DFT results

Formula; Method; Remark; Result
ZnSe(110)/Si₃Ge(112) [diamond structure (110)]; r²SCAN+rVV10; -; "work per unit area to separate the interface into two free surfaces 1.87 J/m^2; shortest film–substrate distance 2.34 Å; dipole-induced potential shift at the interface -0.323 eV"
BaNb₄O₆(100)/Cu₃Ge(001); r²SCAN+rVV10; -; "work per unit area to separate the interface into two free surfaces 2.21 J/m^2; shortest film–substrate distance 2.62 Å; work function of BaNb₄O₆ minus that of Cu₃Ge -1.31 eV"
P-6m2 WN(0001) on P-3m1 Ag2BaS2(0001), fit 2; r²SCAN+rVV10; this method failed a lab check: work of separation; work per unit area to separate the interface into two free surfaces 2.20 J/m^2
Pnma Ni2Si(001) on Fm-3m MgO(100); r²SCAN+rVV10 with HSE06 band edges; this method failed a lab check: a barrier's change between two metals on one substrate; "E_c − E_F at the interface 3.33 eV; E_F − E_v at the interface 3.36 eV"